Simulation summary

DFT-PBEsol run on Cr3Fe2Ir4 (Immm) (remark: not the ground state; doubtful: the cell and its end members may not have kept one structure) finished: mixing enthalpy with respect to I4/mmm Fe5Ir4 and I4/mmm Cr5Ir4 = -39.17 meV atom⁻¹